crystal	space group	method	remark	result
Ag(100)/SrBiO3(010) interface	-	r2SCAN+rVV10	this method failed a lab check: work of separation	interface separation energy 1.40 J/m²
Ba2SnO4(001)/CaHI(001) heterojunction, coincidence cell 2	-	r2SCAN+rVV10 with HSE06 band edges	-	VBO (Ba2SnO4 − CaHI) 1.62 eV; CBO (Ba2SnO4 − CaHI) 2.12 eV
La10Si8O3	P6/mmm	r2SCAN+rVV10	-	work of adhesion to Al(111) (r2SCAN+rVV10) 1.66 J/m²; W_ad/W_coh with Al(111) (r²SCAN+rVV10) 0.755
Im-3m Nb(110) on P-4m2 Ga2AsP(100) [zincblende (110)]	-	r2SCAN+rVV10	-	shortest nearest-neighbour distance across the interface 2.52 Å; interface dipole potential step ΔV 0.310 eV
LiNi4Zn8	I4/mmm	r2SCAN+rVV10	-	work of adhesion to Mg(0001) (r2SCAN+rVV10) 2.22 J/m²
Al(100)/Hf3AlN(001) interface, coincidence cell 2	-	r2SCAN+rVV10	-	interface separation energy 2.89 J/m²; shortest nearest-neighbour distance across the interface 2.65 Å; contact potential difference V_CPD 0.266 eV
HfSe3(001)/Cu2O(110) heterojunction	-	r2SCAN+rVV10 with HSE06 band edges	-	VBO (HfSe3 − Cu2O) 0.00193 eV; CBO (HfSe3 − Cu2O) -1.12 eV
tetragonal HfO2(001)/TaON(100) interface	-	r2SCAN+rVV10	-	interface separation energy 3.26 J/m²; shortest nearest-neighbour distance across the interface 2.03 Å; interface dipole potential step ΔV -0.613 eV
Er(10-10)/LaAsTe(001) interface	-	r2SCAN+rVV10	this method failed a lab check: work of separation	interface separation energy 1.73 J/m²
ScAl3(111)/YOF(0001)	-	r2SCAN+rVV10 with HSE06 band edges	this method failed a lab check: a barrier's change between two metals on one substrate	Schottky barrier to the conduction band 2.39 eV; Schottky barrier to the valence band 4.27 eV
AlTl gate electrode on Al2O3	-	r²SCAN	a learned potential made the glass	separated-electrode WF 3.96 eV; unrelaxed W_sep 0.837 J/m²
ZrSiS(001)/ZnSnP2(100) interface	-	r2SCAN+rVV10	-	shortest nearest-neighbour distance across the interface 2.17 Å; interface dipole potential step ΔV 0.482 eV
SiC(100) [F-43m]/KGa3(112) heterojunction	-	r2SCAN+rVV10 with HSE06 band edges	-	VBO (SiC − KGa3) -1.38 eV; CBO (SiC − KGa3) 0.322 eV
I4/mmm KAgO(110) on P42/mnm TiO2(101)	-	r2SCAN+rVV10 with HSE06 band edges	-	VBO (KAgO − TiO2) -0.435 eV; CBO (KAgO − TiO2) -0.850 eV
trigonal GeO2(10-11)/LiTa3O8(110) heterojunction	-	r2SCAN+rVV10 with HSE06 band edges	-	VBO (GeO2 − LiTa3O8) -0.355 eV; CBO (GeO2 − LiTa3O8) 0.172 eV
LaPd3(100)/AuI(001) interface	-	r2SCAN+rVV10	-	shortest nearest-neighbour distance across the interface 2.86 Å; interface dipole potential step ΔV 0.489 eV